Computed values

Pd6AgAuZn4 [I4/mmm, No. 139]; BEEF-vdW (remark: doubtful: it includes the strain energy of another functional's geometry); formation energy from the elements: -0.41 eV atom⁻¹
In2B2PAs3 [Cm, No. 8], +0.75% (010) biaxial strain; GAM; energy difference ΔE with respect to the unstrained lattice: 1.091 meV per atom; average of the two in-plane principal stresses (tension taken as positive): 1.228 GPa
C34H16 [P21/c, No. 14], -0.75% (001) biaxial strain; HSE06+D3; electron effective mass: 1.25 m_e
CoAg2Cu3Sn6 [P3m1]; AM05 (remark: doubtful: it includes the strain energy of another functional's geometry); formation energy from the elements: 0.06 eV atom⁻¹